DFT results

DFT-PBEsol run on MgZr2Au3, (101)-cut slab, t_film ≈ 12 Å, surface ∥ parent {301}_tet, Ag replacing the outermost Au finished: density of states within about 0.2 eV of the Fermi energy = 0.787 states/eV per atom